Calculated properties

cubic ScNiSb(110)/orthorhombic Y₃TaO₇(100); r2SCAN+rVV10; work of separation: 1.37 J/m²; shortest distance across: 1.97 Å; interface dipole: 2.31 eV
Pnma Sb2Se3(100) on Pbam PbZrO3(100); r2SCAN+rVV10; work of separation: 0.62 J/m²; shortest distance across: 1.97 Å; interface dipole: 0.63 eV
P42/mnm Ti2N(110) on P-3m1 Er2O2Se(01-11); r2SCAN+rVV10 (remark: this method failed a lab check: work of separation); work of separation: 1.83 J/m²
cubic Lu₂O₃(110)/zinc-blende ZnTe(110); r2SCAN+rVV10; work of separation: 0.56 J/m²; shortest distance across: 1.96 Å; interface dipole: -1.52 eV
tetragonal CuGaTe₂(110)/tetragonal Li₂CN₂(101); r2SCAN+rVV10; work of separation: 0.30 J/m²; shortest distance across: 2.00 Å; interface dipole: 1.04 eV
fcc Au(100)/monoclinic SrBi₂O₄(100); r2SCAN+rVV10 (remark: this method failed a lab check: work of separation); work of separation: 0.67 J/m²
TiSi₂(111) (Fddd)/tetragonal Zr₃GeO₈(103); r2SCAN+rVV10 (remark: this method failed a lab check: work of separation); work of separation: 1.78 J/m²
Rh(001) on a SnO₂(101) substrate; r2SCAN+rVV10 (remark: this method failed a lab check: a work of adhesion's change between two substrates); work of separation: 2.30 J/m²; work of adhesion (at most twice the metal's surface energy): 2.30 J/m²; contact angle: 105 degrees